formula & symmetry & case & functional & result \\
\hline
Nowotny–Juza lithium zinc nitride & - & gap: HSE06, wavelength: 589, thickness: 500 & r2SCAN+rVV10 & calculated Kane energy E$_P$ of the lowest direct interband transition 6.73 eV \\
Cs$_2$KYCl$_6$ & Fm$\bar{3}$m, no. 225 & - & DFT (PBE) & volume 36.4 Å3/atom \\